compound; case; theory; remark; Sr 5s share of the extra electron's orbital in the relaxed anion [%]; C 2s share of the extra electron's orbital in the relaxed anion [%]; share of the extra electron's orbital in the relaxed anion that lies outside the free atoms' occupied shells [%]; root-mean-square radius of the extra electron's orbital in the relaxed anion [Å]
gaseous Sr(C5Me5)2; name: bis(pentamethylcyclopentadienyl)strontium; ωB97M-V//ωB97X-D3(BJ); more diffuse functions might bind the anion more; 50; 5; 41; 4.5